First-principles data

compound; symmetry; system; theory; result
Ga5Co2Zr; I4/mmm; -; r²SCAN; "unscreened Drude ħω_p 3.67 eV; minimum unscreened plasma energy over polarizations 3.06 eV; lowest plasmon frequency 16.00 eV; solar absorptivity of the opaque material 47 %; T_lum (film thickness 10 nm) 21 %; hyperbolic bandwidth 0.00 eV"
SnAlY2C; P4/mmm; 119Sn Mössbauer resonance; r²SCAN; "chemical isomer shift of tin relative to SnO2 or CaSnO3 1.85 mm/s; quadrupolar splitting for Sn 1.06 mm/s; principal component of the electric field gradient at the tin site -12.8 ×10²¹ V/m²; Sn quadrupolar asymmetry parameter ηQ 0.00"
ScCuOS; R-3m; -; HSE06; calculated band gap 2.30 eV
Co2Ho3Ge4; C2/m; -; r²SCAN; ρλ product along the least favorable axis 45.8 ×10⁻¹⁶ Ω m²
V3Ta3B4; Amm2; -; r²SCAN; "interband contribution to ε2 at 0.5 eV 46; interband contribution to ε2 at 0.75 eV 42; interband contribution to ε2 at 1 eV 41; interband contribution to ε2 at 1.25 eV 30; interband contribution to ε2 at 1.5 eV 27; interband contribution to ε2 at 2 eV 22"
LiZrCO7P; P2_1; -; r²SCAN shifted to the HSE06 gap; "direct optical absorption onset E_onset at 1 μm⁻¹ 6.38 eV; calculated optical absorption onset relative to Eg 0.10 eV; direct optical absorption onset E_onset at 10 μm⁻¹ 6.86 eV; coefficient of direct absorption for 589 nm light 0.00 per μm; limiting efficiency of a 0.5-micrometre-thick solar cell based on the direct absorption spectrum 0.0 %"
Sn2NiLa2; C2/m; -; HSE06; calculated band gap 0.00 eV
V2ThO6; C2/m; -; r²SCAN+U; "calculated minimum direct band gap 1.22 eV; calculated electronic band gap Eg with SOC included 1.17 eV"
C4H3NO3; P2_1/c; -; HSE06; "calculated minimum direct band gap 4.40 eV; calculated electronic band gap Eg with SOC included 4.20 eV"
Zr2YN3; I4/mmm; -; r²SCAN; "reflection dip wavelength λ_dip 460 nm; reflectance at the dip minimum 8 %"
In3AuK; I4mm; -; r²SCAN; "principal component of the electric field gradient at the potassium site 0.95 ×10²¹ V/m²; K quadrupolar asymmetry parameter ηQ 0.00; K NQCC (absolute value) 1.38 MHz; highest pure quadrupole resonance frequency of potassium 0.691 MHz"
MgTeO4; P2/c; -; r²SCAN; electronic band gap at the r2SCAN level without SOC 2.50 eV